Calculated properties

Formula  Symmetry  Theory  Result
CuSnTe₂  No. 166  HSE06 hybrid DFT  mean density of states in a window of roughly ±0.2 eV centred on E_F 0.232 states/eV per atom; average v_F 9.829 10⁵ m/s
MnIrCoGe  No. 216  WC  mean density of states in a window of roughly ±0.2 eV centred on E_F 0.275 states/eV per atom; average v_F 5.580 10⁵ m/s; spin polarization near the Fermi level 97.79 %; largest local spin magnetic moment μ_spin 3.259 μB